Compound, Space group, Case, Functional, Remark, Result
Ta3Sb4, "I4/mmm, #139", -, WC, -, DOS within ~0.2 eV of E_F 0.456 states/eV per atom
Sn2Pt3SSe9, "Cm, #8", -, HSE06+D3, -, length of lattice vector a 22.43 angstrom; unit cell dimension b 3.729 angstrom; length of lattice vector c 8.689 angstrom; crystal density 7.484 g/cm^3; average distance from each atom to its closest neighbor 2.501 angstrom; β (conventional cell) 107.1 degrees
CeIrSn3, "I4mm, #107", fixed CeIrGe3 cell, LDA, -, DOS within ~0.2 eV of E_F 1.811 states/eV per atom; spin polarisation in the vicinity of the Fermi level 47.01 %; largest atomic spin magnetic moment 0.338 μ_B
Co4SiGe, "Pmc21, #26", -, MACE-MPA-0 (machine-learned potential), -, bulk modulus B_0 215 GPa
Ga5As4Sb, "R-3m, #166", -, HSE06, -, calculated VBM–CBM gap 0.00 eV
Zn10SeSTe8, "C222, #21", -, r2SCAN, -, calculated direct band gap 1.716 eV
ZrGe5As8, "I-4, #82", -, r2SCAN, -, "crystal density 5.569 g/cm^3; average distance from each atom to its closest neighbor 2.471 angstrom; length of lattice vector a 9.258 angstrom; length of lattice vector c 7.332 angstrom; ⟨d_NN⟩ (As site, 3-fold coordination) 2.539 angstrom"
Hf3Ru4Zn, R-3m, +2% biaxial strain in the (0001) plane, r2SCAN, -, (0001) out-of-plane strain -1.587 %
B20 PtAl, P213, +1% uniaxial strain along [110], MEAM (force field), -, "E_strain 0.756 meV/atom; uniaxial stress (+ tensile, − compressive) 1.613 GPa"
In2MoO6, "I-42m, #121", -, r2SCAN, -, E_f -1.92 eV/atom
wurtzite-derived BeSiN2, -, -, LDA, -, m_h* (harmonic average over directions) 0.843 m_e
Ta6InBi, "Pm-3, #200", -, PET-MAD-S 1.6 (machine-learned potential), doubtful: the cell is unstable against strain in DFT, bulk modulus B_0 161 GPa
Cs4RbCuO2Se, P4/mmm, -, r2SCAN, -, electron band mass 0.53 m_e
MnCoIn, I4mm, -, RPA@PBEsol, doubtful: it includes the strain energy of another functional's geometry, E_f -0.01 eV/atom
SrScNi2Ga2, P-3m1, -, PBEsol, -, DOS within ~0.2 eV of E_F 0.830 states/eV per atom; modulus of rigidity (Hill average) 25.66 GPa; modulus of elasticity (Hill average) 68.88 GPa; C11 130.6 GPa; C12 67.80 GPa; C13 43.60 GPa
Pd4Co3Sn2, C2/m, -, PBEsol+SOC, -, magnetic moment per atom 0.54 Bohr magnetons per atom